Computed values

| Formula | Symmetry | Theory | Result |
|---|---|---|---|
| tetragonal ZnPt3Ni2 | P4/mmm | r2SCAN | average Bader volume of Ni 9.9 Å^3; average Bader volume of Pt 17.0 Å^3; average Bader volume of Zn 10.1 Å^3 |
| cubic Ir7Ti4Si6 | Im-3m | r2SCAN | average Bader volume of Ti 9.6 Å^3; average Bader volume of Ir 19.7 Å^3; average Bader volume of Si 11.4 Å^3 |